Relaxed structures from a DFT study of B on Be's site next to B on Be's site in BeO (P63mc)

They can include metastable forms, forms that only their symmetry keeps from distorting, and reference structures, such as a clean host or a free molecule. Many lattices were held, and may come from another functional. Learned potentials proposed many of the starting structures, and made any amorphous part.

A supercell with the defect (2 B, 50 Be and 52 O atoms), relaxed in r2SCAN:
104
Lattice="2.6907 -9.321 0 -9.4176 2.3303 0 0 -4.6605 -8.7411" pbc="T T T"
Be -2.701 -12.433 -8.727
Be -0.01 -12.444 -8.725
Be -6.72 -10.104 -8.732
Be -4.029 -10.093 -8.734
Be -1.348 -10.089 -8.721
Be -5.384 -7.779 -8.74
Be -2.682 -7.773 -8.728
Be -4.046 -5.453 -8.727
O -8.04 -3.059 -7.154
O -0.031 -12.409 -7.091
O -6.741 -10.078 -7.107
O -4.002 -10.061 -7.111
O -1.329 -10.052 -7.061
O 1.34 -10.091 -7.094
O -5.369 -7.766 -7.088
O -2.648 -7.744 -7.069
O 0.041 -7.712 -7.075
O -6.741 -5.447 -7.087
O -4.047 -5.433 -7.083
O -1.374 -5.397 -7.13
O -5.405 -3.1 -7.067
Be 1.337 -8.55 -6.571
Be -5.383 -6.216 -6.559
Be -2.681 -6.187 -6.556
Be 0.011 -6.076 -6.618
Be -6.782 -3.873 -6.571
Be -1.362 -3.844 -6.557
Be -0.009 -10.863 -6.546
Be -2.692 -10.844 -6.549
Be -6.717 -8.543 -6.55
Be -3.998 -8.527 -6.542
Be -1.273 -8.472 -6.521
Be -4.066 -3.875 -6.546
Be -8.053 -1.504 -6.511
O 0.019 -5.663 -5.096
O -8.02 -1.297 -4.97
O -0.027 -10.87 -4.891
O -6.72 -8.51 -4.907
O -3.929 -8.465 -4.896
O -5.378 -6.214 -4.905
O -2.665 -6.151 -4.906
O -6.908 -3.955 -4.892
O -4.114 -3.871 -4.897
O -1.423 -3.768 -4.913
O -5.366 -1.518 -4.902
O 1.333 -8.681 -4.829
O -1.13 -8.398 -4.813
Be -5.343 -7.778 -4.379
Be -4.04 -5.423 -4.371
Be -1.355 -5.302 -4.404
Be -5.469 -3.078 -4.367
Be -2.751 -3.085 -4.366
Be 0.044 -3.102 -4.418
Be -6.724 -0.728 -4.393
Be 1.351 -10.206 -4.336
Be -1.32 -10.074 -4.347
Be -2.602 -7.687 -4.345
B 1.012 -6.249 -4.297
Be -6.71 -5.508 -4.348
B 0.309 -7.817 -4.153
O -8.144 -3.249 -2.829
O 1.356 -10.169 -2.69
O 0.022 -7.936 -2.673
O -5.364 -7.794 -2.723
O -2.664 -7.776 -2.702
O -6.717 -5.499 -2.708
O -4.032 -5.451 -2.72
O -1.34 -5.463 -2.733
O -5.428 -3.135 -2.729
O -2.714 -3.13 -2.711
O -0.002 -3.142 -2.738
O -6.728 -0.8 -2.723
O -4.053 -0.817 -2.708
Be -8.085 -1.599 -2.288
Be -4.027 -8.569 -2.192
Be -1.376 -8.617 -2.154
Be -0.04 -6.262 -2.16
Be -5.359 -6.243 -2.18
Be -2.685 -6.222 -2.178
Be -6.748 -3.939 -2.201
Be -4.053 -3.9 -2.184
Be -1.345 -3.898 -2.192
Be -5.408 -1.583 -2.186
Be -2.701 -1.593 -2.165
Be 0.022 -1.603 -2.187
Be 1.398 -8.642 -2.12
O -6.74 -3.894 -0.555
O -8.078 -1.588 -0.578
O -1.354 -8.562 -0.519
O 1.349 -8.559 -0.521
O -5.372 -6.21 -0.547
O -2.682 -6.217 -0.525
O -0.012 -6.236 -0.539
O -4.037 -3.882 -0.536
O -1.34 -3.887 -0.532
O -5.389 -1.569 -0.533
O -2.7 -1.565 -0.527
O 0.009 -1.564 -0.54
O -6.719 0.761 -0.544
Be 1.342 -5.449 -0.008
Be 0.017 -3.109 -0.011
Be -6.738 -0.796 -0.019
Be -1.351 -0.788 -0.004
Be -8.055 1.563 -0.02

A supercell with the defect (2 B, 50 Be and 52 O atoms), relaxed in HSE06:
104
Lattice="2.6907 -9.321 0 -9.4176 2.3303 0 0 -4.6605 -8.7411" pbc="T T T"
Be -2.701 -12.434 -8.726
Be -0.01 -12.445 -8.725
Be -6.721 -10.104 -8.734
Be -4.029 -10.093 -8.736
Be -1.347 -10.09 -8.722
Be -5.385 -7.779 -8.74
Be -2.682 -7.773 -8.727
Be -4.045 -5.454 -8.727
O -8.04 -3.058 -7.154
O -0.031 -12.409 -7.091
O -6.741 -10.076 -7.109
O -4.002 -10.061 -7.112
O -1.328 -10.052 -7.06
O 1.34 -10.091 -7.094
O -5.369 -7.766 -7.088
O -2.646 -7.744 -7.068
O 0.041 -7.712 -7.076
O -6.741 -5.447 -7.087
O -4.047 -5.433 -7.083
O -1.373 -5.397 -7.129
O -5.406 -3.1 -7.066
Be -6.717 -8.542 -6.55
Be 1.337 -8.55 -6.569
Be -5.384 -6.216 -6.558
Be -2.681 -6.186 -6.555
Be 0.012 -6.074 -6.614
Be -6.784 -3.874 -6.569
Be -1.36 -3.845 -6.557
Be -0.008 -10.864 -6.545
Be -2.691 -10.844 -6.549
Be -3.998 -8.526 -6.542
Be -1.272 -8.473 -6.521
Be -4.065 -3.875 -6.546
Be -8.054 -1.501 -6.515
O 0.022 -5.664 -5.093
O -8.02 -1.29 -4.973
O -0.027 -10.871 -4.891
O -6.721 -8.509 -4.907
O -3.927 -8.463 -4.896
O -5.38 -6.214 -4.904
O -2.665 -6.151 -4.905
O -6.915 -3.958 -4.889
O -4.114 -3.872 -4.897
O -1.422 -3.768 -4.913
O -5.366 -1.517 -4.902
O 1.33 -8.681 -4.828
O -1.121 -8.395 -4.808
Be -5.343 -7.777 -4.379
Be -4.041 -5.424 -4.371
Be -1.351 -5.301 -4.403
Be -5.469 -3.079 -4.367
Be -2.751 -3.086 -4.365
Be 0.042 -3.099 -4.419
Be -6.722 -0.724 -4.393
Be 1.35 -10.206 -4.335
Be -1.319 -10.074 -4.346
Be -2.6 -7.686 -4.344
B 1.018 -6.247 -4.291
Be -6.717 -5.51 -4.347
B 0.301 -7.824 -4.155
O -8.145 -3.256 -2.836
O 1.356 -10.169 -2.69
O 0.022 -7.936 -2.675
O -5.364 -7.795 -2.723
O -2.664 -7.776 -2.701
O -6.718 -5.501 -2.707
O -4.033 -5.452 -2.72
O -1.34 -5.463 -2.732
O -5.428 -3.136 -2.729
O -2.714 -3.131 -2.711
O -0.002 -3.142 -2.739
O -6.728 -0.8 -2.724
O -4.053 -0.818 -2.707
Be -8.086 -1.599 -2.287
Be -4.026 -8.569 -2.192
Be -1.375 -8.617 -2.153
Be -0.04 -6.268 -2.165
Be -5.359 -6.244 -2.181
Be -2.685 -6.221 -2.177
Be -6.749 -3.941 -2.203
Be -4.054 -3.9 -2.184
Be -1.345 -3.899 -2.192
Be -5.408 -1.584 -2.186
Be -2.701 -1.594 -2.164
Be 0.022 -1.603 -2.187
Be 1.396 -8.642 -2.122
O -6.741 -3.894 -0.556
O -8.078 -1.589 -0.58
O -1.355 -8.563 -0.518
O 1.349 -8.559 -0.52
O -5.372 -6.21 -0.548
O -2.682 -6.218 -0.525
O -0.012 -6.237 -0.54
O -4.037 -3.882 -0.536
O -1.339 -3.887 -0.532
O -5.389 -1.57 -0.533
O -2.7 -1.566 -0.526
O 0.009 -1.564 -0.541
O -6.719 0.76 -0.544
Be 1.341 -5.45 -0.009
Be 0.017 -3.109 -0.01
Be -6.739 -0.797 -0.019
Be -1.35 -0.788 -0.003
Be -8.056 1.563 -0.02

A supercell with the defect (2 B, 50 Be and 52 O atoms), relaxed in PBEsol:
104
Lattice="2.6907 -9.321 0 -9.4176 2.3303 0 0 -4.6605 -8.7411" pbc="T T T"
Be -2.701 -12.434 -8.725
Be -0.009 -12.445 -8.724
Be -6.72 -10.105 -8.734
Be -4.03 -10.094 -8.736
Be -1.346 -10.09 -8.721
Be -5.385 -7.78 -8.739
Be -2.683 -7.775 -8.726
Be -4.046 -5.455 -8.726
O -8.039 -3.059 -7.155
O -0.031 -12.41 -7.089
O -6.739 -10.08 -7.107
O -4.004 -10.063 -7.111
O -1.328 -10.05 -7.06
O 1.341 -10.092 -7.094
O -5.368 -7.767 -7.088
O -2.647 -7.746 -7.068
O 0.042 -7.711 -7.078
O -6.74 -5.446 -7.087
O -4.046 -5.433 -7.082
O -1.375 -5.398 -7.13
O -5.405 -3.099 -7.065
Be 1.338 -8.55 -6.564
Be -5.384 -6.217 -6.558
Be -2.682 -6.187 -6.554
Be 0.012 -6.08 -6.618
Be -6.781 -3.873 -6.57
Be -1.359 -3.848 -6.555
Be -0.007 -10.865 -6.544
Be -2.691 -10.844 -6.549
Be -6.716 -8.545 -6.55
Be -4 -8.528 -6.541
Be -1.273 -8.473 -6.521
Be -4.064 -3.875 -6.545
Be -8.054 -1.508 -6.513
O 0.023 -5.658 -5.095
O -8.017 -1.304 -4.965
O -0.028 -10.869 -4.892
O -6.719 -8.513 -4.907
O -3.924 -8.464 -4.895
O -5.381 -6.215 -4.905
O -2.666 -6.15 -4.905
O -6.908 -3.948 -4.891
O -4.117 -3.871 -4.897
O -1.424 -3.767 -4.912
O -5.363 -1.514 -4.902
O 1.33 -8.681 -4.836
O -1.118 -8.389 -4.809
Be -5.342 -7.78 -4.379
Be -4.043 -5.424 -4.371
Be -1.354 -5.303 -4.4
Be -5.475 -3.078 -4.37
Be -2.758 -3.085 -4.363
Be 0.04 -3.105 -4.416
Be -6.719 -0.724 -4.389
Be 1.35 -10.209 -4.336
Be -1.32 -10.069 -4.347
Be -2.598 -7.684 -4.343
B 1.026 -6.24 -4.288
Be -6.721 -5.507 -4.349
B 0.297 -7.817 -4.162
O -8.141 -3.25 -2.837
O 1.355 -10.168 -2.692
O 0.02 -7.933 -2.674
O -5.364 -7.795 -2.724
O -2.664 -7.776 -2.701
O -6.719 -5.499 -2.708
O -4.033 -5.452 -2.72
O -1.34 -5.464 -2.733
O -5.428 -3.136 -2.729
O -2.715 -3.131 -2.711
O -0.004 -3.143 -2.74
O -6.726 -0.799 -2.723
O -4.052 -0.818 -2.708
Be -8.084 -1.604 -2.29
Be -4.026 -8.569 -2.191
Be -1.377 -8.617 -2.15
Be -0.04 -6.273 -2.167
Be -5.36 -6.245 -2.182
Be -2.686 -6.221 -2.176
Be -6.748 -3.94 -2.201
Be -4.056 -3.9 -2.184
Be -1.346 -3.9 -2.192
Be -5.406 -1.585 -2.185
Be -2.701 -1.593 -2.165
Be 0.023 -1.604 -2.188
Be 1.396 -8.64 -2.124
O -6.741 -3.895 -0.556
O -8.078 -1.59 -0.583
O -1.355 -8.562 -0.517
O 1.348 -8.558 -0.52
O -5.373 -6.21 -0.549
O -2.682 -6.218 -0.525
O -0.012 -6.237 -0.54
O -4.037 -3.883 -0.536
O -1.34 -3.888 -0.532
O -5.388 -1.57 -0.532
O -2.7 -1.566 -0.527
O 0.009 -1.564 -0.542
O -6.719 0.76 -0.544
Be 1.34 -5.451 -0.007
Be 0.018 -3.11 -0.011
Be -6.74 -0.797 -0.018
Be -1.351 -0.789 -0.005
Be -8.056 1.562 -0.023

A supercell with the defect (2 B, 50 Be and 52 O atoms), relaxed in RPBE:
104
Lattice="2.6907 -9.321 0 -9.4176 2.3303 0 0 -4.6605 -8.7411" pbc="T T T"
Be -2.701 -12.433 -8.725
Be -0.009 -12.445 -8.724
Be -6.72 -10.105 -8.733
Be -4.03 -10.094 -8.736
Be -1.347 -10.09 -8.721
Be -5.385 -7.78 -8.739
Be -2.683 -7.774 -8.727
Be -4.046 -5.454 -8.726
O -8.039 -3.059 -7.155
O -0.031 -12.41 -7.089
O -6.739 -10.081 -7.106
O -4.004 -10.063 -7.111
O -1.329 -10.05 -7.06
O 1.341 -10.092 -7.095
O -5.369 -7.767 -7.088
O -2.648 -7.746 -7.068
O 0.041 -7.711 -7.078
O -6.74 -5.445 -7.087
O -4.047 -5.433 -7.082
O -1.375 -5.399 -7.131
O -5.404 -3.098 -7.066
Be -6.717 -8.545 -6.55
Be 1.338 -8.55 -6.567
Be -5.384 -6.216 -6.558
Be -2.682 -6.187 -6.555
Be 0.011 -6.083 -6.62
Be -6.78 -3.872 -6.571
Be -1.36 -3.848 -6.555
Be -0.007 -10.864 -6.545
Be -2.691 -10.844 -6.549
Be -4 -8.529 -6.541
Be -1.274 -8.473 -6.52
Be -4.064 -3.875 -6.546
Be -8.054 -1.508 -6.512
O 0.019 -5.666 -5.095
O -8.017 -1.311 -4.963
O -0.029 -10.868 -4.893
O -6.718 -8.513 -4.907
O -3.926 -8.465 -4.895
O -5.38 -6.214 -4.905
O -2.667 -6.151 -4.905
O -6.902 -3.944 -4.893
O -4.117 -3.871 -4.897
O -1.423 -3.768 -4.911
O -5.364 -1.514 -4.902
O 1.333 -8.68 -4.84
O -1.125 -8.391 -4.812
Be -5.342 -7.78 -4.38
Be -6.718 -5.503 -4.35
Be -4.042 -5.424 -4.372
Be -1.356 -5.304 -4.399
Be -5.474 -3.078 -4.37
Be -2.757 -3.085 -4.364
Be 0.041 -3.106 -4.416
Be -6.72 -0.726 -4.389
Be 1.35 -10.209 -4.336
Be -1.321 -10.067 -4.349
Be -2.599 -7.686 -4.344
B 1.024 -6.244 -4.288
B 0.304 -7.812 -4.159
O -8.139 -3.244 -2.831
O 1.355 -10.167 -2.692
O 0.018 -7.93 -2.671
O -5.365 -7.795 -2.724
O -2.665 -7.776 -2.701
O -6.718 -5.498 -2.708
O -4.033 -5.452 -2.72
O -1.34 -5.464 -2.733
O -5.428 -3.135 -2.729
O -2.715 -3.131 -2.711
O -0.004 -3.143 -2.739
O -6.727 -0.8 -2.723
O -4.053 -0.817 -2.708
Be -8.084 -1.602 -2.288
Be -4.026 -8.569 -2.192
Be -1.379 -8.616 -2.151
Be -0.039 -6.27 -2.165
Be -5.359 -6.245 -2.183
Be -2.686 -6.221 -2.177
Be -6.748 -3.938 -2.2
Be -4.056 -3.9 -2.184
Be -1.347 -3.899 -2.192
Be -5.407 -1.584 -2.185
Be -2.702 -1.592 -2.165
Be 0.023 -1.604 -2.189
Be 1.398 -8.639 -2.123
O -6.74 -3.894 -0.555
O -8.078 -1.59 -0.582
O -1.355 -8.562 -0.516
O 1.349 -8.558 -0.52
O -5.373 -6.21 -0.549
O -2.682 -6.218 -0.525
O -0.012 -6.236 -0.539
O -4.037 -3.883 -0.536
O -1.34 -3.888 -0.532
O -5.389 -1.57 -0.532
O -2.701 -1.566 -0.528
O 0.009 -1.564 -0.542
O -6.719 0.76 -0.544
Be 1.341 -5.451 -0.008
Be 0.017 -3.111 -0.011
Be -6.74 -0.797 -0.018
Be -1.351 -0.789 -0.006
Be -8.056 1.562 -0.023
